HSE run on Ba5Ga5Si (P-6m2), Sn substituting for Si, 1 in 4 finished: substitution energy E_sub = -1.2 eV
DFT-LDA run on rhombohedral GaAl3As4 (R3m), neutral vacancy on the Al sublattice (V_Al) (site 3 of 3), under -2% of biaxial strain in the (0001) plane ({111} on the underlying cubic axes), 32-atom cell finished: calculated largest spacing between adjacent energy levels near the Fermi level = 0.889 eV, calculated E_LUMO − E_HOMO = 0.000 eV [experiment: undoped Ga0.25Al0.75As (alloy, F-43m): band gap = 2.0 eV (300 K, indirect, Schottky barrier photoresponse)]
MS-B86bl run on HgZnS2, (11-20) film, about 8 Å thick (on the ordered crystal's own axes), with Se for the outermost S finished: ionization energy = 5.7 eV
r²SCAN run on A15 Nb3Si (Pm-3n), Mn-for-Nb substitution (Mn_Nb), 1 in 24 finished: substitution energy E_sub = 0.7 eV